Simulation summary

monoclinic Ta5Pt (space group C2/m) by HISS → calculated E_g 0.00 eV
NiCu2Al (space group I4/mmm), (100) surface, 3.5 Å film by vdW-DF2 → calculated E_g 0.00 eV
IrRhZnGa (space group F-43m) by rev-vdW-DF2 → calculated E_g 0.00 eV
VRh2Ga (space group I4/mmm), (100) surface, 7.8 Å film by HISS → calculated E_g 0.00 eV